Simulation summary

Task: estimate the HSE06-D3(BJ)//r2SCAN+rVV10 result for the etch step (*Si)(*SiH)Si(OH)2 + H2O(g) → (*SiH)Si(OH)3 + *SiH (H2O breaking the Si-Si back bond; once the site has reacted with 1 H2O) on Si(110), with one H on each top Si atom (1.25 nm² cell) (remark: its k-points omit Γ, so the gap may be too wide).
Answer: calculated gap between the highest occupied and lowest unoccupied levels of the thin slab before reaction, including surface states 2.48 eV, position of the slab's highest filled level prior to reaction, with the vacuum level set to zero -5.43 eV, vacuum-referenced lowest unoccupied eigenvalue of the slab prior to the step -2.95 eV and calculated electronic gap of the thin slab model with surface-bound products, counting surface states 2.54 eV

Task: estimate the r2SCAN+rVV10 result for the reaction N-H* + SiHMe(OEt)2 → N-SiHMe(OEt)* + EtOH (first ligand exchange) on β-Si3N4(0001) surface with 6.0 NH2/nm² and 6.0 NH/nm² (cell area 1.50 nm²).
Answer: calculated gap between the highest occupied and lowest unoccupied levels of the unreacted thin slab (surface states included) 3.70 eV, calculated thin-slab band gap including surface states at the transition state 3.96 eV and calculated HOMO–LUMO gap of the thin slab after reaction (including surface states, any gaseous by-product removed) 3.79 eV

Q: What does HSE06-D3(BJ)//r2SCAN+rVV10 give for the reaction O-H* + O-Al(NMe2)2* → (O)2Al(NMe2)* + HNMe2 (later ligand exchange; following O-H* + Al(NMe2)3 → O-Al(NMe2)2* + HNMe2; the grafted Al is bonded to one O and one OH of the surface) on OH-covered a-SiO2 with 4.1 OH sites per nm² (cell area 1.45 nm²) (remark: may be largely strain; one patch of a glass that a learned potential made)?
A: The calculated HOMO–LUMO gap of the thin slab after reaction (including surface states, any gaseous by-product removed) is 6.60 eV, the post-reaction HOMO level of the slab relative to E_vac (any gaseous by-product removed) is -8.02 eV and the vacuum-referenced LUMO level of the slab after the step and desorption of any gaseous product is -1.42 eV.